According to DFT-PBEsol, the (11-20) surface of Ti3NbCN3 in R3m (7.6 Å film) has a surface energy of 3.1 J/m².
According to EAM (force field), a (112̄0)-oriented surface of Al₂AgNi in R3̄m, No. 166 (5.6 Å thin film) has a surface energy of 1.2 J/m².
At the PET-OMat-S (machine-learned potential) level, a (100)-oriented surface of rutile VO₂ (4.6 Å thin film) shows a surface energy of 1.0 J/m².
According to DFT (LDA), a (010)-oriented surface of In₂SbAs in Cm, No. 8 (20.1 Å thin film) (remark: doubtful: it includes the strain energy of another functional's geometry) has a surface energy of 0.6 J/m².
At the DFT (LDA) level, a (010)-oriented surface of AlGa₃N₂P₂ in Cm, No. 8 (8.8 Å thin film) (remark: doubtful: it includes the strain energy of another functional's geometry) shows a surface energy of 1.0 J/m².
At the DFT-r2SCAN level, a (001)-oriented surface of TiGeSi in C2/c, No. 15 (8.6 Å thin film) (remark: doubtful: it includes the strain energy of another functional's geometry) shows a surface energy of 1.8 J/m².
According to DFT-PBE, a (110)-oriented surface of rock-salt PbS (6.4 Å thin film) has a surface energy of 0.6 J/m².
According to DFT-PBE, the (110) surface of MoCu2Al in P4/mmm (5.9 Å film) has a surface energy of 1.8 J/m².
At the DFT (LDA) level, a (112̄0)-oriented surface of Zn₃BeS₃Se in R3m, No. 160 (5.6 Å thin film) (remark: doubtful: it includes the strain energy of another functional's geometry) shows a surface energy of 0.7 J/m².
At the PET-OMat-S (machine-learned potential) level, the (11-20) surface of HgIn in R-3m (5.6 Å film) shows a surface energy of 0.3 J/m².
According to RPBE, a (101̄0)-oriented surface of SnLi₂F₆ in P3̄1m, No. 162 (17.5 Å thin film) has a surface energy of 0.3 J/m².
According to DFT (LDA), a (311)-oriented surface of cubic SrF₂ in Fm3̄m, No. 225 (8.8 Å thin film) (remark: doubtful: it includes the strain energy of another functional's geometry) has a surface energy of 1.0 J/m². In experiments on SrF2 (fluorite, Fm-3m), the surface energy is 0.42 J/m² (controlled cleavage).